According to rev-vdW-DF2 on r2SCAN+rVV10 geometries, one Ar atom in amorphous SiO2 network (at the migration bottleneck of one glass model, inside a ring with 8 Si and 8 O members, centred 2.03 Å from the nearest atom before gas insertion, tightest contact 2.62 Å from guest Ar to host O) (remark: not checked against measurements; a learned potential made the glass) has a barrier to permeation (highest point of the easiest path through the glass, relative to the free gas) of 1.30 eV and a barrier to diffusion (highest point of the easiest path through the glass, relative to the lowest site) of 1.54 eV.